First-principles data

Compound & System & Functional & Remark & E_TS − E_IS without zero-point energy [eV] \\
\hline
outward migration of oxygen at Rh(111) & O coverage 5.3 nm⁻² (3 per cell), least strongly bound atom, lowest-energy site at depth 2.15–4.3 Å → lowest-energy subsurface site at depth ≤ 2.15 Å, others stay on the surface & BEEF-vdW on rescaled rev-vdW-DF2 geometries & not checked against measurements; not the effective barrier, as the route passes a lower minimum that would trap the atom & 1.43 \\